Calculated properties

tetragonal WMo5Al2 in P-4m2, tetragonal was studied in r²SCAN, where its E_form equals -0.23 eV/atom.